| Crystal | Symmetry | System | lab value | Method | Remark | Result |
|---|---|---|---|---|---|---|
| Ge7Si2C | R3m | - | - | r²SCAN | - | E_f 0.28 eV atom⁻¹ |
| ScMg2SbN4 | Pmn2_1 | - | - | HSE06 | - | volume per atom 13.6 Å³ per atom |
| Tl2GeSe3 | P-1 | biaxial ε∥ = -1.5%, (001) plane | - | PBEsol | - | volume per atom 27.7 Å³ per atom |
| Mo2W3Ta3 | Immm | uniaxial strain ∥ [001]: +2.4%, transverse dimensions constant | - | HISS | - | computed Eg 0.00 eV |
| CuNi | Pm-3m | - | - | HSEsol | - | magnetic moment 0.29 Bohr magnetons per atom |
| HfCaCl6 | R-3 | - | - | HSE06 | - | volume per atom 27.9 Å³ per atom |
| post-perovskite Fe2O3 | Cmcm | +2.4% biaxial strain in the (010) plane, other dimensions held | unstrained Fe2O3 (α, R-3c): ordered moment = 4.9 μB (for Fe, 4.2 K) | PBEsol | - | N(E) within ~0.2 eV of EF 0.961 states/eV per atom; spin polarization near the Fermi level -97.87 %; largest atomic spin magnetic moment 3.728 Bohr magnetons |
| Mn2PtPdNi2 | P4/mmm | at 2 GPa | - | PBEsol | - | a 2.760 angstrom; cell length c 10.08 angstrom; crystallographic density Dx 11.44 g/cm^3; mean nearest-neighbour (NN) spacing 2.518 angstrom; shortest Pd–neighbor distance in the first coordination shell 2.662 angstrom; longest Pd–neighbour distance in the first coordination sphere 2.760 angstrom |
| CuIr | Pm-3m | - | - | revTPSS | - | N(E) within ~0.2 eV of EF 1.214 states/eV per atom; average vF 3.732 10⁵ m/s; spin polarization near the Fermi level -6.22 %; largest atomic spin magnetic moment 0.634 Bohr magnetons |
| Zr7Sc | Immm | - | - | MACE-MPA-0 (machine-learned potential) | - | lowest zone-center optical phonon frequency (negative if imaginary) 57.91 cm^-1 |
| Fe3O4 | Cmcm | at 10 gigapascals | Fe3O4 (inverse spinel, Fd-3m) at ambient pressure: saturation moment per atom = 0.586 μB (low temperature) | r²SCAN | not the ground state | magnetic moment 2.00 Bohr magnetons per atom |
| Pb3O4 | Pbam | biaxial ε∥ = -0.5%, (001) plane | - | HSE06 | - | average electron effective mass 0.47 m_0 |
| YSi3 | I4/mmm | - | - | TM | - | N(E) within ~0.4 eV of EF 0.368 states/eV per atom |
| Ca3Ag4In2 | C2/m | - | - | r²SCAN | - | a 11.29 angstrom; cell length b 4.771 angstrom; cell length c 9.087 angstrom; crystallographic density Dx 5.860 g/cm^3; mean nearest-neighbour (NN) spacing 2.921 angstrom; conventional-cell β 115.2 deg |
| Ti4SrBa5O14 | Amm2 | - | - | PBEsol | - | volume per atom 13.8 Å³ per atom |
| Fe3RuTi4 | I4/mmm | I4/mmm ordering, 50% unlike pairs | - | MS-PBEl | doubtful: it includes the strain energy of another functional's geometry | E_f -0.54 eV atom⁻¹ |
| Bi2MgO4 | C2/m | keeping the CdBi2O4 lattice | - | HISS | - | computed Eg 3.16 eV |
| Mn4Ti6ZrHf | I4/mmm | at 10 gigapascals | - | r²SCAN | doubtful: the average over energy may be far from the value at the Fermi level itself, and can even change the other way | N(E) within ~0.4 eV of EF 1.059 states/eV per atom |
| CdMg2GeS4 | Cm | - | - | rev-vdW-DF2 | - | volume per atom 19.0 Å³ per atom |
| AsSe | P21/c | -2% uniaxial strain along [010] | - | rev-vdW-DF2 | - | reciprocal of the direction-averaged inverse hole effective mass 0.721 m_0; strain energy per atom 0.761 meV per atom; uniaxial stress (tension positive) -0.442 GPa |
| ZrW3S7Te | P3m1 | - | - | r2SCAN+D3(BJ) | - | N(E) within ~0.4 eV of EF 0.153 states/eV per atom |
| PbRb2Te2 | Ibam | biaxial ε∥ = +1.5%, (001) plane | - | MN15-L | - | computed Eg 1.48 eV |
| BiRuCa2O6 | Fm-3m | - | - | MACE-MPA-0 (machine-learned potential) | - | E_f -1.75 eV atom⁻¹ |
| Zn2Ca3SrN2As2 | Pm | - | - | r²SCAN | - | photon energy at which the absorption coefficient reaches 10 μm⁻¹ 2.430 eV; reflectance R at λ = 589 nm 29.60 %; index of refraction at 589 nm 3.385; extinction coefficient at 589 nm 0.080; index of refraction at 193 nm 1.734; extinction coefficient at 193 nm 1.725 |